First-principles data

Calculations on Cu2ZnGeS2Te2 (C2, monoclinic) with HLE17 yield a harmonic average of the effective mass of holes over crystal directions of 0.398 m₀.
Calculations on VPtS3Se (P3m1, trigonal) (no spin) with rev-vdW-DF2 yield a mean atomic volume of 18.9 Å^3/atom.